Task: estimate the r²SCAN result for an In atom (bonded to 6 O; to 5 O without the defect; 2.55 Å from the defect) at interstitial H (charge +1; as a hydroxyl; nearest metals Ga at 2.2 Å, In at 2.6 Å, In at 3.0 Å, Ga at 3.1 Å and In at 3.2 Å) in amorphous In-Ga oxide (In:Ga = 3:1) (remark: such values missed their lab check, which had only other elements; a learned potential made the glass).
Answer: quadrupole coupling C_Q of ¹¹⁵In 156 MHz and field-gradient asymmetry η 0.52

Q: What does r2SCAN with semicore states give for an In atom (bonded to 6 O at 2.15 to 2.28 Å) in amorphous In-Ga-Zn oxide (In:Ga:Zn = 3:1:1) (defect-free, quenched sample 5) (remark: such values missed their lab check, which had only other elements; a learned potential made the glass)?
A: The quadrupole coupling C_Q of ¹¹⁵In is -142 MHz.

Q: What does LAK on r2SCAN geometries give for an In atom (bonded to 6 O at 2.10 to 2.28 Å) (the lower in coupling of 2 such) in amorphous form of In$_2$O$_3$ (pristine, quenched model 7) (remark: such values missed their lab check, which had only other elements; a learned potential made the glass)?
A: The quadrupole coupling C_Q of ¹¹⁵In is -161 MHz.

Task: estimate the r²SCAN result for an In atom (bonded to 6 O; 3.95 Å from the defect) at an O vacancy holding one H (charge -1; as H on metal; the missing O was bonded to 3 In; nearest metals In at 1.7 Å, In at 1.9 Å, In at 2.2 Å, In at 3.3 Å and In at 3.7 Å) in amorphous InZnO_x (In/Zn = 2/1) (remark: such values missed their lab check, which had only other elements; a learned potential made the glass; it may ionize in a larger cell; metals trap two of the electrons, and in HSE06 such forms are almost never as stable as charge +1; the sign means little, as η is near 1).
Answer: quadrupole coupling C_Q of ¹¹⁵In 105 MHz and field-gradient asymmetry η 0.93

Task: estimate the r²SCAN result for an In atom (bonded to 5 O; to 6 O without the defect; 2.13 Å from the defect) at an O vacancy (charge 0; the missing O was bonded to 3 In and 1 Ga; nearest metals In at 2.0 Å, In at 2.1 Å, In at 2.1 Å, Ga at 2.3 Å and Ga at 4.0 Å) in amorphous InGaO_x (In/Ga = 2/1) (remark: such values missed their lab check, which had only other elements; a learned potential made the glass; it may ionize in a larger cell).
Answer: quadrupole coupling C_Q of ¹¹⁵In -358 MHz and field-gradient asymmetry η 0.30

Q: What does r2SCAN with semicore states give for an In atom (bonded to 5 O at 2.04 to 2.29 Å) in amorphous In-Zn oxide (In:Zn = 5:1) (defect-free, quenched sample 7) (remark: such values missed their lab check, which had only other elements; a learned potential made the glass)?
A: The quadrupole coupling C_Q of ¹¹⁵In is 240 MHz.